First-principles data

- diamond cubic Si, N_i–Ge_Si complex, charge -1, C1 symmetry, local vibrational mode: the highest of 2, an asymmetric Si-N-Si stretch: DFT (r2SCAN) KE(defect N)/KE(mode) 0.80, kinetic energy fraction of the mode localized on the larger contributor of the 2 Si neighbors at 1.64 Å from the defect N 0.10, kinetic energy fraction of the mode localized on the smaller contributor of the 2 Si neighbors at 1.64 Å from the defect N 0.10, vibration angle of the defect's N atom from a ⟨111⟩ direction 2 deg